DFT results

rev-vdW-DF2 gives Cr replacing W in TaWS3Te (No. 156) (1-in-4 replacement) (remark: doubtful) a lattice parameter along the a axis of 3.328 Å, a lattice constant c of 12.53 Å, an average distance from the dopant site to its 6 nearest neighbors of 2.504 Å and a lattice volume change on a per-atom basis of -1.016 %. LDA gives the (001) surface plane of dititanium carbide (Ti2C) (No. 227) (8.6 Å thick layer) a surface formation energy of 2.35 J m⁻². SevenNet-0 (machine-learned potential) predicts that a CoRhAl2(110) slab (No. 123) (8.3 Å thick layer) has a surface formation energy of 1.98 J m⁻². PBEsol gives a ZrTiSiGe(010) slab (No. 11) (3.7 Å thick layer) a D(E) averaged from about 0.2 eV below to about 0.2 eV above E_F of 1.132 states/eV per atom. PBE gives a W2MoSi6(100) slab (No. 69) (9.1 Å thick layer) an average nearest-neighbour interatomic distance of 2.535 Å, a vertical distance between the film's topmost and bottommost nuclei of 6.921 Å and a minimum interatomic distance of 2.511 Å. PBEsol predicts that Ti replacing Ta in TaWSi4 (No. 65) (1-in-6 replacement) has a D(E) averaged from about 0.4 eV below to about 0.4 eV above E_F of 0.258 states/eV per atom. HSE06@PBE gives Ge7Si (C2/m) a computed minimum vertical band gap of 0.783 eV. PBE predicts that the (11-20) surface of Sr2Ag2AsPb (P-6m2) (4.7 Å film) has an average nearest-neighbour interatomic distance of 2.887 Å, a vertical distance between the film's topmost and bottommost nuclei of 3.176 Å and a minimum interatomic distance of 2.608 Å. rSCAN gives a fcc aluminium(111) slab (11.5 Å thick layer) a surface formation energy of 0.90 J m⁻². In the lab, Al (Fm-3m) shows a mean surface energy of 1.08 J/m² (solid at melting point). optB86b-vdW predicts that germanium (Ge) (No. 206) (remark: doubtful) has a D(E) averaged from about 0.4 eV below to about 0.4 eV above E_F of 0.190 states/eV per atom. SCC-DFTB (tight binding) predicts that the (100) surface of AgSi4 (Fmmm) (7.4 Å film) has a N(E_F) of 0.275 states/eV per atom. rev-vdW-DF2 predicts that a MnFePtNi(110) slab (No. 99) (11.4 Å thick layer) has a D(E) averaged from about 0.2 eV below to about 0.2 eV above E_F of 0.841 states/eV per atom, a spin polarization near the Fermi level of -42.77 % and a largest on-site spin moment of 3.905 μB.